Computed values

crystal & space group & theory & plasma frequency [eV] & square root of the mean-square Fermi velocity [×10⁵ m/s] & bulk resistivity × electron mean free path [×10⁻¹⁶ Ω m²] & lowest plasma frequency ω$_{p}$ [eV] & maximum plasma energy ħω_p [eV] & best-axis ρλ [×10⁻¹⁶ Ω m²] \\
\hline
hexagonal Sc$_{4}$InGeN$_{2}$ & No. 187 & DFT (r2SCAN) & 3.93 & 4.69 & 15.9 & 1.18 & 4.74 & 11.1 \\
monoclinic Ce$_{5}$AmN$_{6}$ & No. 12 & DFT (r2SCAN) & 1.39 & 1.23 & 34.9 & 0.93 & 1.58 & 27.6 \\